{"compound": "B2 AuZn", "space_group": "Pm-3m", "method": "DFT-r2SCAN", "color coordinate L*": 85, "a*": 2, "CIELAB b* (+ yellow, − blue)": 0.00, "C*ab": 2}